Calculated properties

At the r2SCAN meta-GGA level, Mo self-diffusion along the coincidence interface of Mo(110) with Ta-terminated WC-type TaN(0001) (coincidence-site match of 15:14 surface cells, θ = 0.4°, TaN strain 1.4%, -0.7%) (remark: this method missed its lab check; an idealized interface; metastable, as the host can rebuild around the defect) shows a formation energy of the Mo self-interstitial of 5.35 eV. At the DFT (PBEsol) level, Mo self-diffusion along the coincidence interface of Mo(110) with bcc Ta(110) (matched at 9:8 surface cells, rotated by 19.5°, Ta strained by 1.1% and 1.1%) (remark: the same calculation in r2SCAN missed its lab check; an idealized interface; metastable, as the host can rebuild around the defect; the defect probably lies lower away from the interface; an atom of the conductor has entered the other material) shows a formation energy of the Mo self-interstitial of 7.98 eV.